compound	system	functional	remark	result
polar orthorhombic (Pca21) Hf0.5Zr0.5O2 with Ti on 12.5% of the cation sites	(001) film at -2% biaxial strain, one quasi-random Hf14Zr14Ti4O64 cell	PBEsol	not checked against measurements	a-axis lattice constant 5.121 Å; unit-cell parameter b 4.892 Å; lattice parameter c 5.091 Å
diamond cubic silicon	pair made of sulfur at a substitutional site and an oxygen interstitial defect (S(Si)–O(i)), total magnetic moment 0 μB for q = +2 and 1 μB for q = +1	DD-r2SCAN	such values missed their lab check	vertical PL energy, conduction band electron captured by the defect at q = +2 0.61 eV; vertical photoionization energy for electron emission from charge state +1 1.00 eV; vertical transition energy for radiative hole capture, initial charge state +1 0.15 eV; Franck-Condon photoionization energy for hole release from charge +2 0.54 eV
arsenic dangling bond with two Ga back-bond neighbors near the interface between Al2O3 and As-terminated GaAs(001)	0.7 Å into the GaAs from interface 1, the upper As-terminated (001) face of GaAs against Al2O3, total charge 0, reaction: among the atoms of As• + NH3, a step that breaks As-As, Al-N and N-H and forms As-N, As-H and Al-N	HSE06	one path at one site in one model; the dangling bond's spin starts on another atom; not checked against measurements	initial-state energy relative to the isolated neutral dangling bond and gas-phase NH3 -0.31 eV; final-state energy relative to the isolated neutral dangling bond and gas-phase NH3 0.45 eV
zircon-type hafnium silicate	pair made of lanthanum incorporated on the hafnium sublattice and phosphorus incorporated on the silicon sublattice (LaHf–PSi), lowest-energy structure taken separately for each charge	DD-r2SCAN	not checked against measurements	lowest eigenvalue of the elastic dipole tensor in charge state -2, with the Fermi level at the VBM (positive for lattice expansion) 30.8 eV; P2 (principal elastic dipole components ordered P1 ≤ P2 ≤ P3, positive = expansive), q = -2, EF = E_VBM 34.8 eV; largest eigenvalue of the defect force-dipole tensor at charge -2, with the Fermi level at the valence band edge (positive when the defect expands the lattice) 43.4 eV